Simulation summary

Calculations on a Ga dangling bond with two Sb and one O back-bond near the Al₂O₃/Ga-terminated GaSb(001) interface (0.2 Å into the GaSb from interface 1, the upper cation-terminated (001) face of GaSb against Al2O3, total charge 0, reaction: Ga• + H2 → Ga-H + H) with RPBE + transition-state theory with a kT/h prefactor (remark: one path at one site in one model; the released atom ends up bonded, not free; not checked against measurements) yield a log10 of the zero-point-corrected forward rate per second (at 125 °C) of -1.9 and a log10 of the zero-point-corrected forward rate per second (at 400 °C) of 4.4.

Calculations on Al(CH₃)F₂(a) → Al(CH₃)F(a) + F(a) on NiAl(110)-Al/Ni with rev-vdW-DF2 (remark: this method puts whole depositions too far uphill) yield a reaction energy (each species adsorbed separately) of 0.71 eV.

With r²SCAN on r²SCAN+rVV10 geometries, we obtain for a surface Zn atom (bonded to 3 O, and to Cl of the adsorbate; 1.4 Å below the adsorbate-free surface's top heavy atom) beside intact adsorbed MoO2Cl2 on hydroxylated wurtzite ZnO(0001), with 5.6 bridging OH per nm² (coverage 0.92 per nm²) (remark: the slab has an unscreened polarization field; partly dissociated, with a bond stretched by over 18%; a bond of the surface opens) a Bader charge of Zn (ground state) of 1.24 e and a Bader charge of Zn (with the core hole, counting its charge) of 1.82 e.

With HSE06 on r²SCAN geometries, we obtain for a Zn atom (bonded to 4 O; 2.52 Å from the defect) at interstitial H (charge +1; as a hydroxyl; nearest metals Zn at 2.4 Å, Zn at 2.5 Å, Zn at 2.5 Å, Zn at 2.6 Å and Zn at 2.6 Å) in amorphous Ga-Zn oxide (Ga:Zn = 1:5) (remark: such values missed their lab check; a learned potential made the glass; the sign means little, as η is near 1) a quadrupole coupling C_Q of ⁶⁷Zn of -26.6 MHz.

Calculations on the gas-phase dissociative ionization e⁻ + SeMe(SH) → SeMe⁺ + SH + 2 e⁻ with PBE0-D3(BJ)//ωB97X-D3(BJ) (remark: not checked against measurements) yield a thermochemical threshold energy at 0 K of 11.24 eV.

With RPBE + transition-state theory with r²SCAN vibrations, we obtain for the Si adatom on the Si-terminated (011) surface of MnP-type RhSi (ideal surface with the energetically preferred termination) (remark: the same calculation in r2SCAN missed its lab check on pure metals' adatoms) a log10 of the defect's own diffusion coefficient in cm²/s at 300 °C (along [100]) of -13.1, a log10 of the surface mass-transport diffusivity δD in cm³/s at 100 °C (along [100], stoichiometric crystal) of -32.2, a log10 of the surface mass-transport diffusivity δD in cm³/s at 300 °C (along [100], stoichiometric crystal) of -24.2 and a log10 of the surface mass-transport diffusivity δD in cm³/s at 400 °C (along [100], stoichiometric crystal) of -22.0.

With HSE06 on r²SCAN geometries, we obtain for a Ga atom (neighbours O at 1.90, 1.90, 1.92, 1.99 and 2.00 Å; nearest metal Ga at 2.84 Å; 3.65 Å from the defect) at an O vacancy (charge +1; the missing O was bonded to 3 Ga; nearest metals Ga at 1.7 Å, Ga at 2.1 Å, Ga at 2.4 Å, Ga at 2.6 Å and Ga at 3.3 Å) in Ga₂O₃ in the amorphous phase (remark: a learned potential made the glass; this form is never the stable one in HSE06) a net s spin on the atom (in its PAW sphere) of 0.002 electrons, a net p spin on the atom (in its PAW sphere) of 0.002 electrons and a net d spin on the atom (in its PAW sphere) of 0.001 electrons.

With B2GP-PLYP-D3(BJ)//ωB97X-D3(BJ), we obtain for the gas-phase dissociation WF(NH2) → W(NH2) + F (remark: not checked against measurements; a ground state's spin is unsure) a bond dissociation energy at 0 K of 6.13 eV.

Calculations on an O atom (neighbours Ga at 1.85 Å (which has 4 O), Ga at 1.91 Å (5 O), Ga at 2.05 Å (5 O); 2.34 Å from the defect) at an O vacancy (charge +2; the missing O was bonded to 1 In and 2 Ga; nearest metals Ga at 2.1 Å, Ga at 2.3 Å, Ga at 2.5 Å, In at 2.9 Å and Ga at 2.9 Å) in amorphous phase of In-Ga-Zn-O with 1:4:1 cation stoichiometry with LAK ΔSCF on r²SCAN geometries (remark: not checked against measurements; a learned potential made the glass; without the cell's charged background, about 0.2 eV higher per unit of positive charge) yield a core-level O 1s binding-energy shift (relative to its element's mean in the defect-free film) of 0.56 eV.

Calculations on the reaction Ti(CH3CH(CH3)O)2* → Ti(CH3CH(CH3)O)(CH3C(CH3)O)* + H* on Al-terminated γ-TiAl(110) with rev-vdW-DF2 (remark: the barrier may be too low, as DFT didn't follow the whole path) yield a C-H distance in the transition state (breaking bond) of 1.60 Å, a magnitude of the transition state's imaginary frequency (rigid slab) of 871 cm-1, a net Bader charge on the adsorbate in the transition state of -0.96 e and a zero-point correction to the forward barrier of -0.16 eV.

Calculations on gallium-doped Hf₀.₅Zr₀.₅O₂, monoclinic P21/c polymorph, 6.25% cation-site substitution, 1.56% of O sites vacant as compensation (coherent with the (001) plane of the polar phase at -3% biaxial strain, in its own most stable orientation, one SQS supercell (Hf₁₅Zr₁₅Ga₂O₆₃)) with LDA (remark: not checked against measurements) yield an energy relative to the polar Pca21 film of -31.4 meV per formula unit.

With rev-vdW-DF2//r²SCAN+rVV10, we obtain for the etch step *TiCl + *Cl → TiCl2(g) (the Ti is an adatom, and takes Cl from the terrace) on Ti(0001) + 5.1 Cl nm⁻² (terrace) (in-plane supercell area: 1.19 nm2) (remark: not checked against measurements; its electronic state is in doubt; r2SCAN+rVV10's magnetism here may be an artefact; the saddle may be that of another motion) an activation barrier of 0.14 eV and a reverse barrier (from the adsorbed products) of 0.27 eV.

Calculations on the aqueous cleavage of the B-O bond of [B(OH)F2-OSiH3]⁻ (a cluster model of borosilicate glass) by F⁻ (dissociative reaction path, 1 M etchant, 3 added explicit waters) with ωB97M-V/C-PCM//B3LYP-D4 (remark: this method missed its lab check; continuum solvation is poor at so high a charge) yield a Gibbs energy of the reactant complex relative to the separated reactants (25 °C) of 37.7 kJ/mol, a Gibbs energy of the intermediate relative to the separated reactants (with the bond broken and nothing in its place, 25 °C) of 132.6 kJ/mol and a Gibbs energy of the product complex relative to the separated reactants (25 °C) of 39.3 kJ/mol.

Calculations on an O atom (bonded to H and C) of intact adsorbed EtCOOH on Si-terminated bare CoSi₂(111) surface (outermost trilayer Si-Co-Si) (0.91 nm⁻² coverage) with r²SCAN on r²SCAN+rVV10 geometries (remark: at best metastable, as a reacted form is lower) yield a Bader charge of O (ground state) of -1.24 e, a Bader charge of O (with the core hole, counting its charge) of -0.79 e and an adsorbate's gain of Bader electrons with the core hole (which overstates the charge transfer) of 0.75.

Calculations on Sn-for-Se substitution in a freestanding monolayer of InSe with rev-vdW-DF2 (remark: such values missed their lab check) yield a transition level above valence band (0/-1) of 1.55 eV, a transition level below conduction band (0/-1) of -0.09 eV, a transition level relative to the vacuum level (0/-1) of -4.60 eV, a transition level above valence band (-1/-2) of 1.85 eV, a transition level below conduction band (-1/-2) of -0.38 eV and a transition level relative to the vacuum level (-1/-2) of -4.31 eV.

With CCSD(T)//PBE0-D3(BJ), we obtain for the gas-phase reaction Sn(Me-amd)2 → Sn(Me-amd) + Me-amd (Me-amd: N,N'-dimethylacetamidinato) (remark: not checked against measurements; the program warned about an electronic state) a bond dissociation enthalpy at 298 K of 320.9 kJ/mol.